According to r²SCAN, Ti3MoGe2 in P-3m1 has a resistivity times mean free path, ρλ (along c) of 9.753 10⁻¹⁶ Ω m².
At the GGA-PBEsol level, SnVZr in P4/nmm, tetragonal (at the lattice parameters of ZrTiSn) shows a resistivity times mean free path, ρλ (along c) of 37.51 10⁻¹⁶ Ω m².
At the r²SCAN level, BaSi$_2$Zn$_2$ in P$\bar{3}$m1, trigonal shows a resistivity times mean free path, ρλ (along c) of 16.70 10⁻¹⁶ Ω m².
According to r²SCAN, AuBaZn$_3$ in I4mm, tetragonal has a resistivity times mean free path, ρλ (along c) of 24.68 10⁻¹⁶ Ω m².
According to GGA-PBEsol, Al$_3$ZnZr$_2$ in R$\bar{3}$m, rhombohedral has a resistivity times mean free path, ρλ (along c) of 24.98 10⁻¹⁶ Ω m².
According to r²SCAN, Al$_2$RhRu$_2$Ti in P4mm, tetragonal has a resistivity times mean free path, ρλ (along c) of 13.45 10⁻¹⁶ Ω m².
According to GGA-PBEsol, CuGeIn$_2$Sr in I4mm, tetragonal (remark: doubtful: two programs disagree under PBEsol) has a resistivity times mean free path, ρλ (along c) of 45.47 10⁻¹⁶ Ω m².
At the r²SCAN level, BaCu$_2$MgSi$_2$ in P$\bar{3}$m1, trigonal (remark: doubtful: two programs disagree under PBEsol) shows a resistivity times mean free path, ρλ (along c) of 19.60 10⁻¹⁶ Ω m².
According to r²SCAN, Al$_3$NiRu$_2$ in P4/mmm, tetragonal has a resistivity times mean free path, ρλ (along c) of 17.16 10⁻¹⁶ Ω m².
According to GGA-PBEsol, Ru2Cu in R32 has a resistivity times mean free path, ρλ (along c) of 9.477 10⁻¹⁶ Ω m².
According to r²SCAN, Ti$_2$Y in R$\bar{3}$m, rhombohedral has a resistivity times mean free path, ρλ (along c) of 24.51 10⁻¹⁶ Ω m².
According to r²SCAN, PtTa$_2$ in I4/mcm, tetragonal has a resistivity times mean free path, ρλ (along c) of 13.32 10⁻¹⁶ Ω m².
At the r²SCAN level, ZrCo2P2 in P-3m1 shows a resistivity times mean free path, ρλ (along c) of 8.848 10⁻¹⁶ Ω m².
At the BEEF-vdW level, AlMgSn$_2$Sr in I$\bar{4}$m2, tetragonal shows a resistivity times mean free path, ρλ (along c) of 14.10 10⁻¹⁶ Ω m².
According to GGA-PBEsol, MgS$_3$Y$_2$ in P$\bar{3}$m1, trigonal (remark: doubtful) has a resistivity times mean free path, ρλ (along c) of 143.9 10⁻¹⁶ Ω m².
At the r²SCAN level, CaRhSi$_3$ in I4mm, tetragonal shows a resistivity times mean free path, ρλ (along c) of 13.74 10⁻¹⁶ Ω m².
According to GGA-PBEsol, As$_2$GaIn$_2$Sb in P$\bar{3}$m1, trigonal has a resistivity times mean free path, ρλ (along c) of 12.81 10⁻¹⁶ Ω m².
At the r²SCAN level, GaO$_2$Pd in R$\bar{3}$m, rhombohedral shows a resistivity times mean free path, ρλ (along c) of 326.4 10⁻¹⁶ Ω m².
According to r²SCAN, Nb2Al in I4/mcm has a resistivity times mean free path, ρλ (along c) of 10.32 10⁻¹⁶ Ω m².
At the r²SCAN level, Mo$_3$Nb$_2$Ta in P4/mmm, tetragonal (at the lattice parameters of TaW$_2$Mo$_3$) shows a resistivity times mean free path, ρλ (along c) of 7.221 10⁻¹⁶ Ω m².
At the r²SCAN level, AuBTi in P$\bar{3}$m1, trigonal shows a resistivity times mean free path, ρλ (along c) of 25.12 10⁻¹⁶ Ω m².
At the r²SCAN level, HfGaAs in P4/nmm shows a resistivity times mean free path, ρλ (along c) of 11.02 10⁻¹⁶ Ω m².
According to GGA-PBEsol, GaSn in P-6m2 has a resistivity times mean free path, ρλ (along c) of 5.884 10⁻¹⁶ Ω m².
According to r²SCAN, BaGe$_2$Zn$_2$ in I4/mmm, tetragonal has a resistivity times mean free path, ρλ (along c) of 47.70 10⁻¹⁶ Ω m².